Calculated properties

At the DFT-r2SCAN level, NbNi2Al3 (space group P4/mmm) shows a D(E) averaged from about 0.2 eV below to about 0.2 eV above E_F of 0.391 states/eV per atom, an arithmetic mean of the Voigt and Reuss shear moduli of 86.23 GPa, an aggregate Young's modulus Y (VRH) of 221.2 GPa, a second-order elastic constant C11 of 266.6 GPa, a second-order elastic constant C12 of 108.6 GPa and a second-order elastic constant C13 of 138.9 GPa.
At the DFT-PBEsol level, ScHf2VC4 (space group P2/m, no. 10) shows a D(E) averaged from about 0.2 eV below to about 0.2 eV above E_F of 0.196 states/eV per atom.
According to HISS, L12 TiIr3 (external pressure of 2 GPa) has a D(E) averaged from about 0.2 eV below to about 0.2 eV above E_F of 0.407 states/eV per atom and a mean magnitude of the group velocity on the Fermi surface of 6.246 10⁵ m/s.
At the MS0 level, UFe4Si4 (space group I4/m, no. 87) (remark: not the ground state) shows a D(E) averaged from about 0.2 eV below to about 0.2 eV above E_F of 0.739 states/eV per atom, a spin polarization near the Fermi level of 50.95 % and a maximum local spin moment of 1.841 Bohr magnetons.
At the rMS-RPBEl level, VW2 (space group P21/m) shows a D(E) averaged from about 0.2 eV below to about 0.2 eV above E_F of 0.583 states/eV per atom.
At the DFT-PBEsol level, MnFe5Pt2 (space group Pmmm, no. 47) shows a D(E) averaged from about 0.2 eV below to about 0.2 eV above E_F of 0.969 states/eV per atom, a spin polarization near the Fermi level of -30.40 % and a maximum local spin moment of 3.120 Bohr magnetons.
At the DFT (LDA) level, UCoGa5 (space group P4/mmm, no. 123) ((001)-plane biaxial strain: +1.5%, cell clamped out of plane) shows a D(E) averaged from about 0.2 eV below to about 0.2 eV above E_F of 0.642 states/eV per atom, an energy difference ΔE with respect to the unstrained lattice of 6.558 meV per atom and an average in-plane stress (tensile positive) of 4.181 GPa.
According to vdW-DF-C09, In2GaTe2S (space group P4mm, no. 99) (external pressure of 4 GPa) has a D(E) averaged from about 0.2 eV below to about 0.2 eV above E_F of 0.444 states/eV per atom.
At the DFT-PBEsol level, L10 FeNi (external pressure of 2 GPa) shows a D(E) averaged from about 0.2 eV below to about 0.2 eV above E_F of 0.635 states/eV per atom, a mean magnitude of the group velocity on the Fermi surface of 4.489 10⁵ m/s, a spin polarization near the Fermi level of -26.43 % and a maximum local spin moment of 2.493 Bohr magnetons. In experiments on Fe0.5Ni0.5 (alloy, Fm-3m) at ambient pressure, the ordered moment is 2.54 μB (single crystal, for Fe, 300 K, disordered, neutron scattering).
At the DFT-HSE06 level, La2SiO2 (space group I4/mmm, no. 139) shows a D(E) averaged from about 0.2 eV below to about 0.2 eV above E_F of 0.334 states/eV per atom, an arithmetic mean of the Voigt and Reuss shear moduli of 30.83 GPa, an aggregate Young's modulus Y (VRH) of 78.85 GPa, a second-order elastic constant C11 of 127.9 GPa, a second-order elastic constant C12 of 33.26 GPa and a second-order elastic constant C13 of 30.74 GPa.
According to DFT (LDA), MnGa2Al6 (space group P-62m) (-1% uniaxial strain along [0001]) has a D(E) averaged from about 0.2 eV below to about 0.2 eV above E_F of 0.304 states/eV per atom.
According to DFT-PBEsol, indium(II) selenide (space group I4/mmm, no. 139) (-2% isotropic strain within the (110) plane) has a D(E) averaged from about 0.2 eV below to about 0.2 eV above E_F of 0.144 states/eV per atom, an energy difference ΔE with respect to the unstrained lattice of 9.621 meV per atom and an average in-plane stress (tensile positive) of -3.344 GPa.
According to HSEsol, HgSe2 (space group Fm-3m, no. 225) has a D(E) averaged from about 0.2 eV below to about 0.2 eV above E_F of 0.665 states/eV per atom and a mean magnitude of the group velocity on the Fermi surface of 7.841 10⁵ m/s.
According to DFT-HSE06, Ca2PdAu3Ga2 (space group P3m1, no. 156) has a D(E) averaged from about 0.2 eV below to about 0.2 eV above E_F of 0.402 states/eV per atom.
According to r2SCAN+D3(BJ), TiPt2S2Se4 (space group P3m1, no. 156) (external pressure of 1 GPa) has a D(E) averaged from about 0.2 eV below to about 0.2 eV above E_F of 0.231 states/eV per atom.
At the MVS level, Zr6GaP2 (space group P-62m, no. 189) (+3% isotropic strain within the (0001) plane) shows a D(E) averaged from about 0.2 eV below to about 0.2 eV above E_F of 0.297 states/eV per atom.
At the DFT-PBEsol level, TaFeAs (space group P-62m, no. 189) shows a D(E) averaged from about 0.2 eV below to about 0.2 eV above E_F of 0.696 states/eV per atom, a spin polarization near the Fermi level of 20.03 %, an arithmetic mean of the Voigt and Reuss shear moduli of 98.75 GPa, an aggregate Young's modulus Y (VRH) of 260.7 GPa, a second-order elastic constant C11 of 370.1 GPa and a second-order elastic constant C12 of 169.7 GPa.
At the HSE03 level, Y3ScGeBiSe2 (space group Pm) (on the lattice of Y3ScGeBiTe2) shows a D(E) averaged from about 0.2 eV below to about 0.2 eV above E_F of 0.302 states/eV per atom.
At the DFT-r2SCAN level, Nb2Fe3Al (space group P4/mmm) shows a D(E) averaged from about 0.2 eV below to about 0.2 eV above E_F of 1.161 states/eV per atom, a spin polarization near the Fermi level of -26.05 % and a maximum local spin moment of 2.297 Bohr magnetons.
According to TPSS, Hf2Ir2Co2InPb (space group P-4m2) has a D(E) averaged from about 0.2 eV below to about 0.2 eV above E_F of 0.264 states/eV per atom, a spin polarization near the Fermi level of 94.04 % and a maximum local spin moment of 1.327 Bohr magnetons.
According to DFT-r2SCAN, alpha-tungsten monoboride (space group I41/amd, no. 141) (+4.5% axial strain along [100] at fixed cross-section) has a D(E) averaged from about 0.2 eV below to about 0.2 eV above E_F of 0.301 states/eV per atom, an energy difference ΔE with respect to the unstrained lattice of 34.26 meV per atom and a tension-positive uniaxial stress of 22.54 GPa.
At the WC level, rock salt cadmium monoxide shows a D(E) averaged from about 0.2 eV below to about 0.2 eV above E_F of 0.246 states/eV per atom and a mean magnitude of the group velocity on the Fermi surface of 2.324 10⁵ m/s.
According to DFT-r2SCAN, FeCo5 (space group Cmmm, no. 65) has a D(E) averaged from about 0.2 eV below to about 0.2 eV above E_F of 0.601 states/eV per atom, a spin polarization near the Fermi level of -58.53 %, an arithmetic mean of the Voigt and Reuss shear moduli of 81.66 GPa, an aggregate Young's modulus Y (VRH) of 216.5 GPa, a maximum local spin moment of 2.962 Bohr magnetons and an isotropic Poisson ratio (VRH) of 0.326.
According to DFT-r2SCAN, iron diboride (space group Pmmn, no. 59) has a D(E) averaged from about 0.2 eV below to about 0.2 eV above E_F of 0.249 states/eV per atom.
According to TPSS, V2MoSi2 (space group P4/mbm, no. 127) has a D(E) averaged from about 0.2 eV below to about 0.2 eV above E_F of 0.827 states/eV per atom.
According to SCAN+rVV10, GeSb3 (space group R-3m, no. 166) (keeping the SnSb3 lattice) has a D(E) averaged from about 0.2 eV below to about 0.2 eV above E_F of 0.536 states/eV per atom.
According to r2SCAN+SOC, Pt3Pd2Cu (space group P-3m1, no. 164) (external pressure of 3 GPa) has a D(E) averaged from about 0.2 eV below to about 0.2 eV above E_F of 1.326 states/eV per atom.
At the DFT-r2SCAN level, MgHf4Co5 (space group P4/mmm, no. 123) shows a D(E) averaged from about 0.2 eV below to about 0.2 eV above E_F of 0.971 states/eV per atom.
At the r2SCAN+rVV10 level, Pt5InAl4 (space group P4/mmm, no. 123) shows a D(E) averaged from about 0.2 eV below to about 0.2 eV above E_F of 0.278 states/eV per atom.
At the DFT (LDA) level, TaNbIr6 (space group P-6m2, no. 187) (+1.5% isotropic strain within the (0001) plane) shows a D(E) averaged from about 0.2 eV below to about 0.2 eV above E_F of 0.386 states/eV per atom.
At the DFT (LDA) level, YCo2B2 (space group I4/mmm, no. 139) shows a D(E) averaged from about 0.2 eV below to about 0.2 eV above E_F of 0.320 states/eV per atom.
At the PBEsol+SOC level, ZrCo5 (space group P6/mmm, no. 191) shows a D(E) averaged from about 0.2 eV below to about 0.2 eV above E_F of 1.517 states/eV per atom, a maximum local spin moment of 1.410 Bohr magnetons, a maximum absolute site-resolved orbital moment m_orb of 0.084 Bohr magnetons and a relative energy vs. the F-43m polymorph of 20.77 meV per atom.